{"compound": "In2AlAs2Sb", "space_group": "Imm2", "system": "(1 0 0) face, 8.7 Å thin film", "method": "r2SCAN", "E_vac − E_VBM [eV]": 5.09}
{"compound": "GeP (germanium phosphide)", "space_group": "C2/m", "system": "two-dimensional (2D) nanosheet, 3L", "method": "LDA", "E_vac − E_VBM [eV]": 4.98}
{"compound": "MoSeTe", "space_group": "P63mc", "system": "sheet, 2 layers", "method": "PBE0", "remark": "doubtful", "E_vac − E_VBM [eV]": 4.74}
{"compound": "Sn2GeSe6", "space_group": "C2/m", "system": "sheet, 3 layers", "method": "revTPSS", "E_vac − E_VBM [eV]": 5.86}